CsRbAg6Te3S in Cm, #8 by HSE -> compression modulus 9 GPa
Gd2Au2Sn in P4/mbm, #127 by GGA-PBEsol -> density of states N(E) averaged over approximately E_F ± 0.2 eV 0.608 states/eV per atom, spin polarization ratio near the Fermi energy -23.06 %, highest spin magnetic moment among all atomic sites 6.964 μ_B